Calculated properties

1. amorphous InGaZnO4 (cooled at 270 K/ps), O atom (neighbours Zn at 1.87 Å (which has 4 O), Zn at 1.94 Å (4 O), In at 2.03 Å (5 O)), defect-free, quenched sample 3: r2SCAN (remark: not checked against measurements; a learned potential made the glass) initial-state contribution to the O 1s binding energy shift from the average over O atoms in the defect-free film -1.14 eV